Crystal; Space group; Method; Result
GaRh3O6; R-3; HSE06 hybrid DFT; theoretical E_g^dir 3.17 eV
BeTbGe; P63/mmc; r2SCAN meta-GGA; "lowest principal value of ρ_e-ph at 300 K from the r2SCAN functional 18.96 μΩ cm; ratio of the largest to the smallest principal resistivity calculated with r2SCAN 1.27; phonon contribution to the resistivity at 77 K (Ziman formula, r2SCAN meta-GGA) 2.53 μΩ cm; phonon-limited TCR at 300 K 0.395 % per K; r2SCAN Drude scattering time τ at 300 K 11.8 fs; intraband plasma energy at the r2SCAN level 4.50 eV"